Simulation summary

Crystal	Symmetry	Case	Method	Remark	Result
gas-phase ligand-exchange reaction SiH$_3$N(CH$_3$)$_2$ + AlI$_3$ → SiH$_2$IN(CH$_3$)$_2$ + AlHI$_2$	-	-	transition-state theory with Eckart tunneling on ωB97M-V//ωB97X-D3(BJ)	not checked against measurements; the pair may be trapped as a complex	log10 of the reaction efficiency k/k$_{coll}$ at 100 °C in the high-pressure limit -10.2; log10 of the reaction efficiency k/k$_{coll}$ at 200 °C in the high-pressure limit -9.4; log10 of the reaction efficiency k/k$_{coll}$ at 300 °C in the high-pressure limit -8.8; log10 of the reaction efficiency k/k$_{coll}$ at 400 °C in the high-pressure limit -8.4
chd adsorbed on Si-terminated C54-TiSi2(111)	-	chd: 1,3-cyclohexadiene	r2SCAN+rVV10//rev-vdW-DF2	the same calculation in rev-vdW-DF2 missed its lab check	adsorption energy E$_{ads}$ (negative = bound) -0.91 eV; ΔE$_f$ [CH$_4$(g)/H$_2$(g) reference] 6.48 eV
rhombohedral BaCu$_2$Ga	R-3m	after r2SCAN structural relaxation	PBEsol	-	ρ₀λ product along a (constant mean free path approximation) 10.8 ×10⁻¹⁶ Ω m²; resistivity–mean free path product for transport along c, constant-λ approximation 38.5 ×10⁻¹⁶ Ω m²; ρλ (constant λ, from direction-averaged σ) 14.2 ×10⁻¹⁶ Ω m²
gas-phase reaction Ru(EtCp)(dmpd) + SiH(NH2)3 → RuH(dmpd) + Si(NH2)3(cyclo[C(CH2CH3)CHCHCHCH])	-	second reactant: a molecular model of a hydride on nitride; surface modeled: silicon nitride; dmpd: 2,4-dimethylpentadienyl	transition-state theory with Eckart tunneling on ωB97M-V//ωB97X-D3(BJ)	not checked against measurements; in ωB97M-V at 300 °C it's limited by the products' separation, so only an upper bound; another of the model's groups binds in the highest saddle, which may lie too low	log₁₀ of the second-order rate constant (cm³ molecule⁻¹ s⁻¹) in the infinite-pressure limit at 100 °C -49.5; log₁₀ of the second-order rate constant (cm³ molecule⁻¹ s⁻¹) in the infinite-pressure limit at 200 °C -40.7; log₁₀ of the second-order rate constant (cm³ molecule⁻¹ s⁻¹) in the infinite-pressure limit at 300 °C -35.0; log₁₀ of the second-order rate constant (cm³ molecule⁻¹ s⁻¹) in the infinite-pressure limit at 400 °C -31.5
wurtzite Al$_{0.67}$Sc$_{0.33}$N co-doped with Be on 4.17% of cation sites and O on 4.17% of anion sites	-	cell relaxed to zero stress, single Al$_{30}$Sc$_{16}$Be$_2$N$_{46}$O$_2$ SQS, lowest-energy polarization inversion path found with no imposed uniformity, 48 f.u.	HSE06 on r2SCAN+rVV10 geometries	-	computed energy gap (at the transition state) 4.18 eV
amorphous Si3N4 with 4.3 NH2 and 4.3 NH per nm²	-	bis(cyclopentadienyl)ruthenium adsorbed on a full inhibitor layer of acetic acid (bound by AcOH + NH2* → C2H3O2* + NH3; 4.3 per nm²), 1.16 nm² cell	transition-state theory on HSE06-D3(BJ)//r2SCAN+rVV10	not checked against measurements; one patch of a glass that a learned potential made; the slab has a lower form; with estimated vibrations	activation energy of non-dissociative desorption at 250 °C (Arrhenius) 0.69 eV; log10 of the molecular desorption rate constant in s⁻¹ at 150 °C 8.0; log10 of the molecular desorption rate constant in s⁻¹ at 250 °C 9.6; log10 of the molecular desorption rate constant in s⁻¹ at 350 °C 10.7
c-BN	-	$\mathrm{N_{i}}$, charge 0, spin 1/2, about D2 symmetry, nucleus: B with 4 N at 1.53 to 1.57 Å, 3.58 Å from the atom with the most spin, mean of 4 alike	HSE06	in a test radical the isotropic part was over 25% off the all-electron value	smallest-magnitude ¹¹B A-tensor principal component 5.44 MHz; boron-11 HFC principal value (second largest in magnitude) 5.47 MHz; ¹¹B principal hyperfine component A$_{zz}$ (largest in magnitude) 8.84 MHz; core-polarization contribution to the ¹¹B isotropic hyperfine coupling constant -0.69 MHz
Mo(110) (clean) vs. a-TiO$_2$ (4.1 OH nm⁻²)	-	initial uptake of MoCl5 after the inhibitor 3-hexyne (100 Pa; a layer with a one-molecule gap in each cell wherever it stays), under 10 Pa of precursor	transition-state theory on rev-vdW-DF2//r2SCAN+rVV10 (no better than guessing on published processes)	this method missed its lab check on sticking probabilities; first steps on ideal surfaces, not a film's selectivity; one patch of a glass that a learned potential made; this approach missed its lab check on selectivity; uptake on Mo(110) may be too high; uptake on TiO2 is rough	log10 of the Mo(110)/TiO$_2$ uptake rate ratio at 250 °C 0.3
dissociative attachment process e + SiHBrI$_2$ → H⁻ + SiBrI$_2$ in the gas phase	-	-	PBE0-D3(BJ)//ωB97X-D3(BJ)	not checked against measurements	thermochemical threshold E$_{th}$(0 K) 2.80 eV
H-terminated 4H-SiC(000-1)	-	reaction NH3(g) + H* → NH2* + H2(g) (exchange with a surface group; the two bonds swap partners) at a surface C atom, surface cell area 0.98 nm²	r2SCAN+rVV10	-	Bader charge on the reacting C atom in the transition state -2.29 e; Bader charge on the reacting N atom in the transition state -0.71 e
the gas-phase ligand exchange AlCl3 + SiH3N(CH3)2 → Al(N(CH3)2)Cl2 + SiH3Cl	-	-	collision-limit rate theory on CCSD(T)//ωB97X-D3(BJ)	not checked against measurements; no saddle was found, and the real rate may be far lower; the pair may be trapped as a complex	upper limit to log₁₀ k at 100 °C (high-pressure limit, k in cm³ molecule⁻¹ s⁻¹) -11.6; upper limit to log₁₀ k at 200 °C (high-pressure limit, k in cm³ molecule⁻¹ s⁻¹) -11.3; upper limit to log₁₀ k at 300 °C (high-pressure limit, k in cm³ molecule⁻¹ s⁻¹) -11.0; upper limit to log₁₀ k at 400 °C (high-pressure limit, k in cm³ molecule⁻¹ s⁻¹) -10.9
gas-phase reaction WCl3(NH2)3 → WCl3(NH2)2 + NH2	-	-	CCSD(T)//PBE0-D3(BJ)	not checked against measurements	bond dissociation energy at 298 K (as an enthalpy) 220.2 kJ mol⁻¹
cubic W	Im-3m	unsupported (110) film with a thickness of 1.79 nm, made, 8-monolayer film, J ∥ [1-1-1], 300 K	PBEsol + non-self-consistent spin-orbit coupling on rescaled r2SCAN geometries	not checked against measurements	width-normalized ballistic conductance 23.1 G₀/nm; ballistic Landauer conductance per cross-sectional area G/A 1.00 ×10¹⁵ S/m²; area-normalized ballistic conductance relative to bulk 1.15; σ/σ$_{bulk}$ in the constant relaxation time approximation with τ = τ$_{bulk}$ 0.927
quartz (SiO$_2$)	P3$_2$21	nearest-neighbor $\mathrm{F_{i}}$–$\mathrm{Sn_{Si}}$ pair, 0 charge state, S = 1/2, symmetry close to C1	PBEsol on HSE06 geometries	HSE06, which gave the structure, may spread the hole too far	N↑ − N↓ summed over all F atoms 0.29 electrons; N↑ − N↓ summed over all O atoms 0.71 electrons; N↑ − N↓ summed over all Si atoms 0.00 electrons; N↑ − N↓ summed over all Sn atoms -0.01 electrons
cubic Al	Fm-3m	freestanding NW (wire axis ∥ [111], D = 0.75 nm), 19 atoms per unit cell, T = 300 K, transport along the wire axis	r2SCAN	not checked against measurements	ballistic conductance at E − E$_F$ = -0.2 eV 2.59 G₀; ballistic conductance at E − E$_F$ = -0.1 eV 2.92 G₀; ballistic conductance at E − E$_F$ = +0.1 eV 4.65 G₀; ballistic conductance at E − E$_F$ = +0.2 eV 3.35 G₀
one Co atom on free-standing monolayer 1T-TiS2 with two S vacancies, one in each face and as close as they can be	-	-	HSE06+rVV10 on r2SCAN+rVV10 geometries	not checked against measurements; the empty opening is metastable	through-plane migration barrier across the sheet from the landing site 1.03 eV; penetration barrier through the sheet from the most stable site 0.87 eV